The reaction Cl* + H* → HCl(g) (recombinative desorption) at two bonded surface atoms (Al-Cl and Sb-H) on otherwise adsorbate-free AlSb(110) surface (1.61 nm² cell) was studied in rev-vdW-DF2//r²SCAN+rVV10 (remark: not checked against measurements), where its reaction energy (to the separated products) equals 1.51 eV, its reaction energy (to the adsorbed products, before desorption) equals 1.21 eV and its desorption energy of the gaseous product equals 0.30 eV.
the reaction cyclo[CH(CH3)CH2CH2CH2CH2]* → cyclo[C(CH3)CH2CH2CH2CH2]* + H* on Rh(100) was studied in optB88-vdW//rev-vdW-DF2 (remark: not checked against measurements), where its reaction energy (each species adsorbed separately) equals 0.07 eV.
The ligand transfer F* + HCOOH → HCOO* + HF, which hands HCOO to a top Sc atom (originally bonded to 5 F) on fivefold site of ScF<sub>3</sub>(100) (1.62 nm² cell) was studied in RPBE//r²SCAN+rVV10 (remark: not checked against measurements; the product has a lower form), where its reaction energy (from the separated reactants to the separated products) equals 0.38 eV and its desorption energy of the gaseous product equals 0.79 eV.
CoH(PF<sub>3</sub>)<sub>4</sub>(a) → Co(PF<sub>3</sub>)<sub>4</sub>(a) + H(a) on CoSi<sub>2</sub>(110)-Co/Si was studied in r²SCAN+rVV10//rev-vdW-DF2 (remark: this method puts whole depositions too far uphill), where its reaction energy (each species adsorbed separately) equals 0.26 eV.
Within HSE06-D3(BJ)//r²SCAN+rVV10, the etch step (*Ge)(*Si)(*SiF)GeF + F2(g) → (*Ge)(*Si)GeF2 + *SiF2 (F2 breaking the Ge-Si dimer bond) on F-terminated Si<sub>0.5</sub>Ge<sub>0.5</sub>(100)-(2×1) with one F per dimer atom (at the Ge that starts bonded to F at 1.75, Si at 2.40, Si at 2.47 and Ge at 2.44 Å, whose 2.47 Å bond breaks, 1.22 nm² cell) (remark: not checked against measurements; one random arrangement of the alloy) is found to have a reaction energy (from the separated reactants to the product) of -7.45 eV.
The reaction TiCl3* → TiCl2* + Cl* (further dissociation; following TiCl4 → TiCl3* + Cl*; the grafted Ti is bonded to three Pt of the surface) on clean Pt(111) (1.07 nm² cell) was studied in rev-vdW-DF2//r²SCAN+rVV10 (remark: not checked against measurements; its electronic state is in doubt), where its reaction energy equals 0.42 eV and its reaction energy (to the product, at the best site found) equals 0.36 eV.
Within r²SCAN+rVV10, the etch step (*As)2(*AsH)InF → the surface without it + InF(g) (InF leaving; once the site has reacted with 1 HF) on InAs (110) surface, no adsorbates (1.57 nm² cell) (remark: not checked against measurements; it's only for a move to another site) is found to have a reaction energy (to the adsorbed products, before desorption) of 1.48 eV.
the reaction H2* → 2 H* on Al-terminated Al3Ta(110) precovered with 6.5 I per nm² (1.4 nm² cell) was studied in optB88-vdW//rev-vdW-DF2 (remark: not checked against measurements; the surface itself rearranges; the layer rearranges into a lower form than its reference; the layer has a lower arrangement that the search missed), where its reaction energy (each species adsorbed separately) equals -0.17 eV.
The reaction O-InMe2* + O → O-InOMe* + Me (ligand's substitution by a radical; following O-H* + InMe3 → O-InMe2* + CH4; the grafted In is bonded to one O and one OH of the surface) on hydroxylated bixbyite In<sub>2</sub>O<sub>3</sub>(111), OH_br density = 3.4 nm⁻² (br = bridging) (1.78 nm² cell) was studied in HSE06-D3(BJ)//r²SCAN+rVV10 (remark: not checked against measurements), where its reaction energy (from the separated reactants to the separated products) equals -0.32 eV, its reaction energy (from the separated reactants to the adsorbed products, before desorption) equals -0.62 eV and its desorption energy of the gaseous product equals 0.30 eV.
SiH<sub>2</sub>I<sub>2</sub>(ad) → SiHI<sub>2</sub>(ad) + H(ad) on RuSi(110) (CsCl prototype, Ru/Si-terminated) with PF<sub>3</sub> precoverage 3.1 nm⁻² (0.97 nm² cell) was studied in r²SCAN+rVV10//rev-vdW-DF2 (remark: not checked against measurements; it may split as it lands), where its reaction energy (each species adsorbed separately) equals -0.95 eV.
the elementary step HI* + * → H* + I* on Ir(111) with 5.8 I/nm² pre-adsorbed (1.03 nm² cell) was studied in r²SCAN+rVV10//rev-vdW-DF2 (remark: not checked against measurements), where its reaction energy (each species adsorbed separately) equals -1.10 eV.
The etch step (*N)2(*NH)GaF → the surface without it + GaF(g) (GaF leaving; once the site has reacted with 1 HF) on bare (10-10)-oriented GaN substrate (0.99 nm² cell) was studied in HSE06-D3(BJ)//r²SCAN+rVV10 (remark: not checked against measurements), where its reaction energy (to the separated products) equals 7.00 eV and its desorption energy of the gaseous product equals 3.29 eV.
the reaction HfCp2* + H* → Hf(Cp)* + CpH* on Hf/N-terminated HfN(100) was studied in optB88-vdW//rev-vdW-DF2 (remark: this method puts whole depositions too far uphill), where its reaction energy (each species adsorbed separately) equals 0.79 eV.
Within RPBE//rev-vdW-DF2, the reaction Ni(tmeda)Cl2* + H* → Ni(tmeda)Cl* + HCl* on Al-terminated Ni2Al3(10-11) (tmeda: tetramethylethylenediamine) (remark: this method puts whole depositions too far uphill) is found to have a reaction energy (each species adsorbed separately) of 1.31 eV.
Within optB88-vdW//rev-vdW-DF2, the reaction Ni(cyclo[C(CHCH3)CHCHCHCH])* → Ni* + cyclo[C(CHCH3)CHCHCHCH]* on Al-terminated NiAl(100) (remark: this method puts whole depositions too far uphill) is found to have a reaction energy (each species adsorbed separately) of -0.13 eV.
Within optB88-vdW//rev-vdW-DF2, the reaction SiBrI* → SiBr* + I* on Mo/Si-terminated tetragonal MoSi2(110) (remark: not checked against measurements) is found to have a reaction energy (each species adsorbed separately) of -0.11 eV.
Within optB88-vdW//rev-vdW-DF2, the reaction CH2C(C)CH* → CH2CC* + CH* on Al/Cu-terminated θ-CuAl2(101) (remark: not checked against measurements) is found to have a reaction energy (each species adsorbed separately) of 0.66 eV.
The reaction O-Ta(NMe2)4* + NH2 → O-Ta(NMe2)3(NMeCH2)* + NH3 (hydrogen abstraction by a radical; following O-H* + Ta(NMe2)5 → O-Ta(NMe2)4* + HNMe2; the grafted Ta is bonded to one O of the surface) on (101) face of α-cristobalite (SiO<sub>2</sub>) bearing 4.9 single silanols (≡Si–OH) per square nanometre (1.63 nm² cell) was studied in RPBE//r²SCAN+rVV10 (remark: not checked against measurements), where its reaction energy (from the separated reactants to the separated products) equals -1.05 eV, its reaction energy (from the separated reactants to the adsorbed products, before desorption) equals -1.00 eV and its desorption energy of the gaseous product equals -0.05 eV.
The reaction Al(CH3)3(g) → Al(CH3)2* + CH3* (dissociative adsorption; the two halves go to neighbouring atoms of two dimers in one row) at whichever two nearby dimer atoms give the lowest path (bare Si and bare Si) on bare Si(001)-2×1 (2.36 nm² cell) was studied in RPBE//r²SCAN+rVV10 (remark: not checked against measurements; a state with two lone dangling bonds may have a lower, spin-polarized form), where its reaction energy (from the separated reactants to the product) equals -1.42 eV.
the reaction SiH4* → SiH3* + H* on Ni/Si-terminated NiSi(111) precovered with 6.9 Cl per nm² (1.16 nm² cell) was studied in r²SCAN+rVV10//rev-vdW-DF2 (remark: not checked against measurements; the layer rearranges into a higher form than its reference, and a lower one may exist), where its reaction energy (each species adsorbed separately) equals -0.32 eV.
Within PBE0-D3(BJ) on r²SCAN+rVV10 geometries, the reaction Si-O + H2S → Si-SH + H-O of one molecule with one Si-O bond in H-free amorphous silicon oxycarbide with 9 at.% C (Si<sub>42</sub>C<sub>10</sub>O<sub>64</sub> model) (at one 1.66 Å bond picked as typical, with the attacked Si bonded to 3 O and 1 C, and the leaving O to 2 Si at an angle of 129° to the bond) (remark: the same calculation in r2SCAN+rVV10 missed its lab check on reaction energies; the glass is a bond-switching model; other bonds change too) is found to have a reaction energy (from the free gas and the empty glass, negative if favourable) of 1.62 eV.
Within rev-vdW-DF2, H transfer to the surface (SiH<sub>3</sub>CH<sub>3</sub>* → SiH<sub>2</sub>CH<sub>3</sub>* + H*) on the Si-terminated Mo<sub>3</sub>Si(110) slab with a preadsorbed I layer of 5.9 atoms nm⁻² (1.35 nm² cell) (remark: not checked against measurements) is found to have a reaction energy (each species adsorbed separately) of 0.21 eV.
Within RPBE//rev-vdW-DF2, the surface reaction MoO(HCl)(NH<sub>2</sub>)Cl<sub>3</sub>(ads) → MoO(NH<sub>2</sub>)Cl<sub>3</sub>(ads) + HCl(ads) on Mo/N-terminated β-Mo<sub>2</sub>N(001) (remark: this method puts whole depositions too far uphill) is found to have a reaction energy (each species adsorbed separately) of -2.63 eV.
Within r²SCAN+rVV10//rev-vdW-DF2, the reaction Zr(C2H5)CpCl2* → Zr(C2H4)CpCl2* + H* on Al-terminated D023-ZrAl3(110) (remark: this method puts whole depositions too far uphill; a bond is so stretched that an adsorbate may be little more than its pieces) is found to have a reaction energy (each species adsorbed separately) of -0.03 eV.